First-principles data

Task: estimate the PBEsol+D3(BJ) result for In<sub>2</sub>AlPAs<sub>2</sub>(0 1 0) surface (space group Cm) (d<sub>slab</sub> = 4.2 Å).
Answer: electron affinity 3.51 eV

Task: estimate the LDA result for zinc-blende AlP(1 1 0) surface (space group F-43m) (d<sub>slab</sub> = 7.7 Å).
Answer: electron affinity 4.49 eV

Q: What does LDA give for θ-Al<sub>2</sub>O<sub>3</sub>(1 0 0) surface (space group C2/m) (d<sub>slab</sub> = 5.8 Å)?
A: The electron affinity is 3.37 eV.
Experimentally, Al2O3 (amorphous) has an electron affinity of 3 eV.

Task: estimate the GGA-PBEsol result for the (0 0 1) surface of galena (PbS) (space group Fm-3m) (d<sub>slab</sub> = 11.8 Å).
Answer: electron affinity 3.31 eV
In experiments on PbS (Fm-3m), the electron affinity is 4.6 eV (300 K).

Q: What does PBE+D3(BJ) give for a free-standing 2D crystal of Ga<sub>4</sub>TeSe<sub>2</sub>S (space group P2/m) (thickness 1 layer) (remark: doubtful)?
A: The electron affinity is 4.12 eV.

Q: What does LDA give for InCl(1 0 0) surface (space group Cmcm) (d<sub>slab</sub> = 6.4 Å)?
A: The electron affinity is 3.63 eV.

Q: What does GGA-PBE give for SiGeN<sub>2</sub>O(1 0 0) surface (space group P2<sub>1</sub>) (d<sub>slab</sub> = 19.3 Å)?
A: The electron affinity is 3.93 eV.

Q: What does PBEsol+D3(BJ) give for alpha-MgH<sub>2</sub>(0 0 1) surface (space group P4<sub>2</sub>/mnm) (d<sub>slab</sub> = 4.5 Å)?
A: The electron affinity is 2.03 eV.

Task: estimate the GGA-PBE result for Al<sub>5</sub>P<sub>3</sub>As<sub>2</sub>(11-20) surface (space group R3m) (d<sub>slab</sub> = 7.9 Å).
Answer: electron affinity 4.39 eV

Q: What does HSE06 give for the (010) surface of YNbO4 (space group P2/c) (10.8 Å film)?
A: The electron affinity is 3.36 eV.

Q: What does rev-vdW-DF2 give for HfSnS<sub>4</sub>(1 1 0) surface (space group Imma) (d<sub>slab</sub> = 10.2 Å)?
A: The electron affinity is 5.29 eV.

Task: estimate the PBE+D3 result for a neutral Te vacancy (VTe) (site 1 of 4) in a sheet of BiSb<sub>3</sub>Se<sub>2</sub>Te<sub>4</sub> (calculated in a cell of 20 atoms) (remark: doubtful).
Answer: electron affinity 4.17 eV